Simulation summary

Task: estimate the r2SCAN+rVV10 result for a (110) slab of cubic Th2HgTe (space group Fm-3m, No. 225).
Answer: work function 3.52 eV

Q: What does DFT (r2SCAN) give for the (110) surface of Zr2MoMnGe2 (space group P-4m2)?
A: The work function is 3.99 eV.

Q: What does DFT (r2SCAN) give for a (10-12) slab of hexagonal La2NS (space group P6_3/mmc, No. 194)?
A: The work function is 2.25 eV.

Task: estimate the r2SCAN+rVV10 result for a (001) slab of monoclinic MgIn3As3Te (space group C2/m, No. 12).
Answer: work function 6.63 eV

Task: estimate the DFT (r2SCAN) result for a (100) slab of orthorhombic RhPbBi (space group Fmmm, No. 69).
Answer: work function 3.91 eV

Q: What does DFT (PBEsol) give for the (010) surface of MnB (space group Cmcm)?
A: The work function is 4.48 eV.

Q: What does DFT (r2SCAN) give for a (110) slab of monoclinic Ag3CuS3 (space group P2_1/m, No. 11)?
A: The work function is 5.72 eV.

Q: What does DFT (PBEsol) give for a (001) slab of tetragonal HfCu (space group P4/nmm, No. 129)?
A: The work function is 4.52 eV.